Simulation summary

[optB88-vdW] tetragonal Ba2SrNa (P4mm, no. 99): formation energy = 0.0 eV/atom
[LDA] trigonal CTiV (P-3m1, no. 164), SL with (m, n) = (2, 2) (remark: doubtful: it includes the strain energy of another functional's geometry): formation energy = -0.6 eV/atom
[MACE-MPA-0 (machine-learned potential)] cubic CrFe4Pd (F-43m, no. 216): formation energy = 0.1 eV/atom
[PBEsol] Pd2Tl3 (P-3m1): formation energy = -0.2 eV/atom
[PBEsol] cubic K3TaTe4 (I-43m, no. 217): formation energy = -0.7 eV/atom
[r²SCAN] rock-salt GeSe (Fm-3m): formation energy = -0.1 eV/atom [lab value: GeSe (Pnma): formation enthalpy = -50.3 kJ/mol (298.15 K, fluorine combustion calorimetry)]
[MACE-MPA-0 (machine-learned potential)] rhombohedral cadmium metastannate (R3c, no. 161): formation energy = -1.6 eV/atom
[r2SCAN+SOC] trigonal Hg2MgSSe2 (P3m1, no. 156): formation energy = -0.7 eV/atom